Computed values

At the SevenNet-l3i5 (machine-learned potential) level, hexagonal Mg3Ir2RhIn3 [No. 189] shows a bulk elastic modulus of 110 GPa.

At the SevenNet-0 (machine-learned potential) level, rhombohedral LaNiPtGa [No. 160] shows a bulk elastic modulus of 99 GPa.

According to DFT-PBEsol, orthorhombic ZnVAlO4 [No. 74] has a bulk elastic modulus of 198 GPa.

According to SevenNet-l3i5 (machine-learned potential), RbKTl2In4Te4 [C2/m] has a bulk elastic modulus of 15 GPa.

According to DFT-PBEsol, La2Se3 [C2/m] has a bulk elastic modulus of 36 GPa.

At the DFT-PBEsol level, monoclinic Nb3WB4 [No. 8] shows a bulk elastic modulus of 298 GPa.

According to rVV10, triclinic TiSe2Cl2 [No. 2] has a bulk elastic modulus of 29 GPa.

According to DFT-PBEsol, tetragonal IrCu4Al5 [No. 83] has a bulk elastic modulus of 153 GPa.